{"compound": "Sn(NMe2)4 adsorbed on bare Ir(111)", "system": "coverage 0.98 per nm², intact", "method": "rev-vdW-DF2", "remark": "partly dissociated, with a bond stretched by over 18%; at best metastable, as a reacted form is lower in r2SCAN+rVV10", "shortest bond length between an N atom of the adsorbate and an Ir atom of the surface [Å]": 2.12}